Simulation summary

Calculations on CaCdAsH (P6_3mc, No. 186) (uniaxially strained by +1% along [11-20]) with GAM (remark: doubtful) yield a total (electronic + ionic) dielectric constant of 23.9. Calculations on Ti2NbGeSi5 (C2) with GGA-PBEsol (remark: without LO-TO splitting) yield a maximum zone-center phonon frequency (no LO-TO splitting) of 401 1/cm. With HSE06 hybrid DFT, we obtain for Mg2Zn3S4Te (R3m) (-0.75% biaxial strain in the (0001) plane) a unit cell dimension a of 3.960 angstrom, a cell parameter along the c axis of 49.93 angstrom, a crystal density of 3.678 g cm⁻³, an average nearest-neighbour interatomic distance of 2.402 angstrom, a smallest first-neighbour distance of tellurium of 2.658 angstrom and a maximum first-shell Te–neighbour separation r_max of 2.767 angstrom. With GGA-PBEsol, we obtain for Sr2ScAuO6 (Fm-3m, No. 225) an E_f of -2.18 eV/atom. With HSE06+D3(BJ), we obtain for SnNI (P4/nmm, No. 129) a computed band gap of 0.00 eV. Calculations on Hf4AgCu (P4/mmm) with HSE06 hybrid DFT yield an E_f of -0.12 eV/atom. Calculations on Ca2Ga3 (Immm, No. 71) with HSE06 hybrid DFT yield an E_f of -0.42 eV/atom. With GGA-PBEsol, we obtain for GaAl3P2Bi2 (R3m, No. 160) (+1.5% biaxial strain parallel to (0001)) an atomic volume of 26.3 Å3/atom. With rVV10, we obtain for molybdenum(VI) oxide-II (P2_1/m, No. 11) (+4.5% biaxial strain parallel to (001)) (remark: without LO-TO splitting) a maximum zone-center phonon frequency (no LO-TO splitting) of 982 1/cm. Measurements on unstrained MoO3 (Pnma) find a highest zone-centre phonon of 996 cm⁻¹ (298 K, b_u Mo-O stretch, infrared). Calculations on La3In2Ga (P-3m1, No. 164) (uniaxially strained by +0.75% along [11-20]) with GGA-PBEsol yield a lowest ω_opt(Γ) (< 0 if imaginary) of 59.35 1/cm. Calculations on Cu2ZnGeTe4 (I-42m) with SG4 yield a lowest ω_opt(Γ) (< 0 if imaginary) of 47.19 1/cm. With HSE06 hybrid DFT, we obtain for Sc3InO (Pm-3m) a N(E) within ~0.2 eV of EF of 0.528 states/eV per atom.